optB88-vdW run on Al₃B₅N₈ in #25 finished: theoretical smallest direct gap = 3.498 eV
WC run on VSnS2Se2 in P-3m1 finished: density of states within about 0.2 eV of the Fermi level = 0.574 states/eV per atom, spin polarisation near the Fermi level = 67.44 %, largest spin moment on one atom = 1.412 μB